Computed values

- tetragonal Sr2Pt4NiGe3 (P-4m2), neutral vacancy on the Ge sublattice (4-fold site), 30-atom cell: r²SCAN density of states within about 0.4 eV of the Fermi level 0.632 states/eV per atom